## amorphous InGaZnO4 of low density (4.75 g/cm³), O atom (of a hydroxyl; neighbours In at 2.20 Å (which has 4 O), In at 2.25 Å (5 O), In at 2.34 Å (6 O); H at 0.972 Å; 0.97 Å from the defect) at interstitial H (charge +1; as a hydroxyl; nearest metals In at 2.5 Å, In at 2.6 Å, In at 2.7 Å, Zn at 2.9 Å and Ga at 3.2 Å), 1 eV broadening, energy scale calibrated to ZnO's measured peak
LAK with a full core hole on r2SCAN geometries results
remark: not checked against measurements; a learned potential made the glass
O K-edge absorption intensity at the top of peak 1 of 2 (as a cross section): 1.40 Mb
O K-edge absorption cross section at the 2nd of 2 peaks: 0.90 Mb